Calculations on InHgPt in P3m1, trigonal (ordered, space group P3m1, 33% unlike pairs) with PET-MAD-S 1.6 (machine-learned potential) yield a formation energy of -0.32 eV atom⁻¹.

With PBEsol, we obtain for Ta3AgO8 in Pmmn, orthorhombic a formation energy of -2.51 eV atom⁻¹.

Calculations on CuAl2-type RhZr2 with PET-OMAD-S (machine-learned potential) yield a formation energy of -0.57 eV atom⁻¹.

With LDA, we obtain for GeBi2STe3 in Imm2 (remark: doubtful: it includes the strain energy of another functional's geometry) a formation energy of -0.03 eV atom⁻¹.

With PET-MAD-S 1.6 (machine-learned potential), we obtain for ordered TiSe0.5S0.5 in P-6m2, hexagonal a formation energy of -1.42 eV atom⁻¹.

Calculations on Zr2SrBaO6 in Amm2, orthorhombic with LDA (remark: doubtful: it includes the strain energy of another functional's geometry) yield a formation energy of -3.66 eV atom⁻¹.

Calculations on Hf2BiKO6 in C2/m, monoclinic with MACE-MPA-0 (machine-learned potential) yield a formation energy of -2.73 eV atom⁻¹.

Calculations on Al2PSb in Ima2 with RPBE (remark: doubtful: it includes the strain energy of another functional's geometry) yield a formation energy of -0.33 eV atom⁻¹.

With PBE+U, we obtain for V2CoP4O14 in P-1, triclinic a formation energy of -2.56 eV atom⁻¹.

With PBE, we obtain for YNi2Ge2 in I4/mmm a formation energy of -0.70 eV atom⁻¹.

With PBEsol, we obtain for V2S5 in I4/mmm, tetragonal a formation energy of -0.38 eV atom⁻¹.

With MACE-MPA-0 (machine-learned potential), we obtain for In3PdAg2Au9 in P3m1, trigonal a formation energy of -0.04 eV atom⁻¹.

With SevenNet-0 (machine-learned potential), we obtain for Au6CoSi in P4/mmm, tetragonal (remark: doubtful: it relaxed to a cell whose proportions differ from the given one's by over 8%) a formation energy of 0.19 eV atom⁻¹.

When Co2Al9 (P21/c) is measured, the formation enthalpy is -330 kJ/mol. With PBE, we obtain for Co2Al9 in P21/c a formation energy of -0.33 eV atom⁻¹.

Calculations on Ag2Cs2Br3Cl3 in Fmm2, orthorhombic with r2SCAN+D3(BJ) (remark: doubtful: it includes the strain energy of another functional's geometry) yield a formation energy of -1.32 eV atom⁻¹.

Calculations on AgNSe3 in R3c with PBE+D3(BJ) (remark: doubtful: it includes the strain energy of another functional's geometry) yield a formation energy of 0.45 eV atom⁻¹.

With revPBE+D3, we obtain for HgCd3STe3 in Imm2, orthorhombic a formation energy of -0.34 eV atom⁻¹.

With PET-OMat-S (machine-learned potential), we obtain for InScN2 in P3m1 a formation energy of -0.83 eV atom⁻¹.

With AM05, we obtain for Pd3La7 in P6_3mc, hexagonal (remark: doubtful: it includes the strain energy of another functional's geometry) a formation energy of -0.45 eV atom⁻¹.

With MACE-MPA-0 (machine-learned potential), we obtain for Sn3Cd3Zn2O8 in P4mm, tetragonal (remark: doubtful: it includes the strain energy of another functional's geometry) a formation energy of -1.10 eV atom⁻¹.

Calculations on ScSbO3 in R3m with r²SCAN yield a formation energy of -2.62 eV atom⁻¹.

With PBE, we obtain for Pt3IrSi4 in Pm, monoclinic a formation energy of -0.71 eV atom⁻¹.

With PBE, we obtain for Ni3Ho2Ge2 in Pmma, orthorhombic a formation energy of -0.65 eV atom⁻¹.

With r²SCAN, we obtain for Fe2CoMn in R3m (remark: doubtful: it includes the strain energy of another functional's geometry) a formation energy of 0.20 eV atom⁻¹.